- am-SiO₂ with 4.1 F per nm² of surface, etch step (*O)2SiF2 + CF3(g) → (*O)SiF2• + *OCF3 (CF3• breaking the Si-O back bond, from the O side; once the site has reacted with 1 HF), Si site, starting bonds (Å): F 1.56, F 1.57, O 1.60, O 1.60, cell 1.45 nm²: rev-vdW-DF2//r²SCAN+rVV10 (remark: not checked against measurements; a structure isn't fully relaxed; one patch of a glass that a learned potential made; one site of one small amorphous model; the surface is metastable, as it has a lower form) adsorption energy before reaction (negative if bound) -0.23 eV, reaction energy (from the separated reactants to the product) 0.95 eV
- bare Si(100), with buckled dimers (p(2×2)), reaction TaCl5 → TaCl4* + Cl* (dissociative adsorption), 1.18 nm² cell: HSE06-D3(BJ)//r²SCAN+rVV10 (remark: not checked against measurements) adsorption energy before reaction (negative if bound) -1.55 eV, reaction energy (from the separated reactants to the product, at the best site found) -2.80 eV